La<sub>4</sub>Bi<sub>3</sub>Te (space group Cmmm) by hybrid DFT (HSE06) (remark: doubtful: it includes the strain energy of another functional's geometry) → energy relative to the I4/mmm order 1.992 meV/atom
Y6Au4AlGa (space group Cmmm) by HISS (remark: doubtful: it includes the strain energy of another functional's geometry) → energy relative to the I4/mmm order -2.314 meV/atom
Sn<sub>2</sub>CdS<sub>3</sub> (space group I4/mmm), I4mm ordering by MACE-MPA-0 (machine-learned potential) → energy relative to the I4/mmm order 0.000 meV/atom
Sc<sub>4</sub>CSeS<sub>2</sub> (space group Cmme) by hybrid DFT (HSE06) (remark: doubtful: it includes the strain energy of another functional's geometry) → energy relative to the I4/mmm order 12.67 meV/atom
Ca<sub>4</sub>BiTe<sub>2</sub>Br (space group Cccm) by r²SCANh (remark: doubtful: it includes the strain energy of another functional's geometry) → energy relative to the I4/mmm order 18.89 meV/atom
Ta<sub>6</sub>HfRu (space group Pmmm) by MACE-MPA-0 (machine-learned potential) → energy relative to the I4/mmm order -26.54 meV/atom
Rh<sub>2</sub>ZnPdBi<sub>8</sub> (space group Cmmm) by BEEF-vdW (remark: doubtful: it includes the strain energy of another functional's geometry) → energy relative to the I4/mmm order 2.929 meV/atom
Sc<sub>4</sub>SiSe<sub>2</sub>S (space group Pmmm) by HISS+SOC (remark: doubtful: it includes the strain energy of another functional's geometry) → energy relative to the I4/mmm order 20.61 meV/atom